| compound | space group | theory | remark | ΔH<sub>mix</sub> relative to CaCd<sub>3</sub>Si (P4/nmm) and CaCd<sub>3</sub>Ge (P4/nmm) [meV/atom] |
|---|---|---|---|---|
| tetragonal Cd<sub>6</sub>Ca<sub>2</sub>SiGe | P4mm, tetragonal | DFT-PBEsol | doubtful: the cell and its end members may not have kept one structure | 0.482 |